According to PBE0-D3(BJ)//ωB97X-D3(BJ), the gas-phase reaction e + Rh(SiH3)(CO)2 → CO⁺ + Rh(SiH3)(CO) + 2e (remark: not checked against measurements) has a thermochemical threshold at 0 K of 15.61 eV.
According to r2SCAN+rVV10 with HSE06 band edges, hafnium incorporated on the germanium sublattice (Hf_Ge) in α-germanium(II) selenide (Pnma) (remark: a further charge may be stable) has a highest thermodynamically stable charge state of 2 e and a q_min (lowest stable charge state) of 0.00 e.
According to scalar-relativistic MP2, the neon–xenon neutral-atom pair in isolation (vs. Ecm, classical scattering on the repulsive part of V(r), lowest state found) (remark: the same calculation in r2SCAN missed its lab check on noble gases' repulsion below 80 eV; less sure, as one determinant describes the pair poorly) has a σm at 3000 eV of 0.495 Å².
At the DFT-r2SCAN level, the (31-42) twin boundary of hexagonal close-packed Ti (remark: r2SCAN puts another bulk phase lower; may depend on the cell's size; the boundary is a wide layer) shows a r_void,max (void center to nearest nucleus) of 2.08 Å.
At the DFT-HSE06 level, a complex of an oxygen vacancy defect and magnesium incorporated on the hafnium sublattice (v_O–Mg_Hf) in monoclinic hafnium(IV) oxide (P2_1/c) (charge +1, spin 1/2, on the O site with 3 Hf at a mean 2.08 Å, about C1 symmetry, nucleus: Hf with 7 O at 2.08 to 2.29 Å, 3.88 Å from the atom with the most spin) (remark: this charge is never the stable one) shows a Voronoi atomic spin population ρ of -0.002 electrons and a Nd↑ − Nd↓ in the atom's PAW sphere of -0.001 electrons.
According to HSE06 ΔSCF on r2SCAN+rVV10 geometries, a surface O atom (bonded to Si, and to C of the adsorbate; 0.2 Å below the adsorbate-free surface's top heavy atom) beside reacted MeCHO (inserted into a surface Si-O bond) on dried amorphous SiO2 substrate with exposed, strained silicon sites and 1.4 × 10¹⁴ free OH groups per cm² (0.69 nm⁻² coverage) (remark: its lab check passed, but had no case like this; one small patch, and a learned potential made the glass; the surface is metastable, as it has a lower form; other products may be lower) has a binding energy Eb of the oxygen 1s level with respect to the vacuum level of the surface without adsorbates (calibrated to one measured line) of 538.14 eV and a XPS chemical shift of O 1s from the substrate component of -0.02 eV.
According to HSE06 on r2SCAN geometries, an H atom (neighbours Ga at 1.58 Å (which has 3 O), In at 2.23 Å (4 O); nearest O at 2.29 and 2.47 Å) at an O vacancy holding one H (charge 0; as H on metal; the missing O was bonded to 2 In, 1 Ga and 1 Zn; nearest metals In at 2.0 Å, In at 2.1 Å, In at 2.5 Å, Zn at 2.6 Å and Ga at 3.2 Å) in amorphous mixed oxide of indium, gallium and zinc in the atomic proportions 3:1:1 (remark: a learned potential made the glass; this form is never the stable one in HSE06) has a local s spin magnetization inside the PAW sphere of 0.011 electrons.
According to CCSD(T)//ωB97X-D3(BJ), the gas-phase dissociative ionization e⁻ + SnH2(py) → SnH2 + pyridine⁺ + 2 e⁻ (py: pyridine) (remark: not checked against measurements) has a thermochemical threshold at 0 K of 10.14 eV.